Simulation summary

hexagonal NaCs2As (space group P63/mmc, no. 194) by DFT-PBEsol (remark: doubtful: it relaxed to a cell whose proportions differ from the given one's by over 8%) => elastic Debye temperature 132.2 K